First-principles data

| Compound | Space group | System | Theory | Remark | Result |
|---|---|---|---|---|---|
| wurtzite gallium nitride | - | interstitial H atom paired with B substituting for Ga (Hᵢ–B(Ga)), charge +1, Cs symmetry, local vibrational mode: the highest of 13, mainly a stretch of N-H | DFT-r2SCAN | - | mode kinetic energy fraction on the defect H 0.94; fraction of the mode's kinetic energy on one N atom 1.01 Å from the defect H atom 0.06; tilt of the defect H atom's oscillation direction away from the c-axis 72 ° |
| beta-silicon nitride | - | C substituting for Si paired with B substituting for Si (CSi–BSi), charge +1, Cs symmetry, local vibrational mode: the 3rd highest of 4 found about its light atoms, in a phonon gap | DFT-r2SCAN | further local modes may be missing | mode kinetic energy fraction on the defect B 0.20; fraction of the mode's kinetic energy on one N atom 1.59 Å from the defect B atom 0.15; modal KE fraction (nearby N, higher value of 2) 0.12; fraction of the mode's kinetic energy on one N atom 1.58 Å from the defect B atom 0.12; modal KE fraction (nearby N, lower value of 2) 0.07 |
| InGaZnO4 | P2/m | Al on Ga's site, Ga and Zn ordered in rows, charge 0, Cs symmetry, local vibrational mode: the only one, mainly a stretch of O-Al | DFT-r2SCAN | may lie within the host's longitudinal optical band | fraction of the mode's kinetic energy on one O atom 1.80 Å from the defect Al atom 0.41; mode kinetic energy fraction on the defect Al 0.25 |
| 4H-SiC | P63mc | Al on Si's site next to interstitial F, 4H polytype, charge 0, Cs symmetry, local vibrational mode: the highest of 4, mainly a stretch of C-F | DFT-r2SCAN | may lie within the host's longitudinal optical band | mode kinetic energy fraction on the defect F 0.34; mode KE fraction on one C (1.45 Å from defect F) 0.24; mode KE fraction on one C (1.96 Å from defect Al) 0.17; mode KE fraction on one Si (2.64 Å from defect Al) 0.03; tilt of the defect F atom's oscillation direction away from the c-axis 7 ° |
| α-quartz SiO2 | P3221 | vacancy of Si next to interstitial H, charge -1, C1 symmetry, local vibrational mode: the highest of 3, mainly a stretch of O-H | DFT-r2SCAN | may depend on the cell's size and k-points | mode kinetic energy fraction on the defect H 0.87; fraction of the mode's kinetic energy on one O atom 1.06 Å from the defect H atom 0.11; tilt of the defect H atom's oscillation direction away from the c-axis 81 ° |
| monoclinic zirconia | - | C substituting for O paired with C substituting for O (CO–CO), charge +2, at a 3-fold site of O, C1 symmetry, local vibrational mode: the only one, mainly a stretch of C-C | DFT-r2SCAN | the structure may be metastable in r2SCAN | mode kinetic energy fraction on the second of the defect's two C atoms 0.50; fraction of the mode's kinetic energy on one of the two C atoms of the defect 0.50 |
| c-silicon | - | interstitial O atom paired with an interstitial N atom (Oᵢ–Nᵢ), charge +1, Cs symmetry, local vibrational mode: the highest of 6 | DFT-r2SCAN | - | mode kinetic energy fraction on the defect N 0.82; mode KE fraction on one Si (1.75 Å from defect N) 0.06; mode kinetic energy fraction on the defect O 0.05; mode KE fraction on one Si (1.72 Å from defect N) 0.04; mode KE fraction on one Si (1.74 Å from defect N) 0.03; angular deviation from ⟨111⟩ of the motion of the nitrogen atom in the defect 10 ° |
| monoclinic hafnium oxide | - | Sr substituting for Hf paired with Si substituting for Hf (SrHf–SiHf), charge -2, C1 symmetry, local vibrational mode: the highest of 3, mainly a stretch of O-Si | DFT-r2SCAN | - | fraction of the mode's kinetic energy on one O atom 1.62 Å from the defect Si atom 0.75; mode kinetic energy fraction on the defect Si 0.18 |
| wurtzite zinc oxide | P6₃mc | interstitial H atom paired with Cu substituting for Zn (Hᵢ–Cu(Zn)), charge 0, Cs symmetry, local vibrational mode: the highest of 4, mainly a stretch of O-H | DFT-r2SCAN | - | mode kinetic energy fraction on the defect H 0.94; fraction of the mode's kinetic energy on one O atom 0.99 Å from the defect H atom 0.06; tilt of the defect H atom's oscillation direction away from the c-axis 66 ° |
| bixbyite In2O3 | Ia-3 | N on O's site next to Si on In's site, charge +3, C1 symmetry, local vibrational mode: the 6th highest of 6, mostly of atoms other than the defect's N and Si, in a phonon gap | DFT-r2SCAN | may lie within the host's longitudinal optical band | fraction of the mode's kinetic energy on one O atom 1.74 Å from the defect Si atom 0.16; fraction of the mode's kinetic energy on one O atom 1.73 Å from the defect Si atom 0.08; mode kinetic energy fraction on the defect Si 0.08; fractional contribution to the mode's kinetic energy from the larger contributor of 2 oxygen atoms 1.83 Å from the defect's silicon 0.07; proportion of the vibrational mode's kinetic energy carried by an O neighbour 1.83 Å away from the Si of the defect (lesser share of 2 such neighbours) 0.04 |
| hafnon (hafnium silicate) | - | F substituting for O paired with B substituting for Si (FO–BSi), charge 0, Cs symmetry, local vibrational mode: the highest of 3 | DFT-r2SCAN | - | mode kinetic energy fraction on the defect B 0.67; fraction of the mode's kinetic energy on one O atom 1.39 Å from the defect B atom 0.12; fractional contribution to the mode's kinetic energy from the larger contributor of 2 oxygen atoms 1.40 Å from the defect's boron 0.06; proportion of the vibrational mode's kinetic energy carried by an O neighbour 1.40 Å away from the B of the defect (lesser share of 2 such neighbours) 0.06; tilt of the defect B atom's oscillation direction away from the c-axis 25 ° |
| CuAu-type InGaAs₂ | - | C substituting for As (CAs), In and Ga in alternate (001) planes (the real alloy is mostly random), charge -1, C2v symmetry, local vibrational mode: the highest of 3 | DFT-r2SCAN | - | mode kinetic energy fraction on the defect C 0.93; mode KE fraction on one Ga at 2.05 Å from defect C (higher of 2 values) 0.03; lesser of the fractional contributions to the mode kinetic energy from the 2 Ga neighbours 2.05 Å away from the C of the defect 0.03; tilt of the defect C atom's oscillation direction away from the c-axis 90 ° |
| MgO | Fm-3m | B on Mg's site next to Na on Mg's site, charge 0, Cs symmetry, local vibrational mode: the 4th highest of 4 | DFT-r2SCAN | - | mode kinetic energy fraction on the defect B 0.58; fractional contribution to the mode's kinetic energy from the larger contributor of 2 oxygen atoms 1.40 Å from the defect's boron 0.08; proportion of the vibrational mode's kinetic energy carried by an O neighbour 1.40 Å away from the B of the defect (lesser share of 2 such neighbours) 0.08; fraction of the mode's kinetic energy on one O atom 1.43 Å from the defect B atom 0.08; angular deviation from ⟨111⟩ of the motion of the boron atom in the defect 3 ° |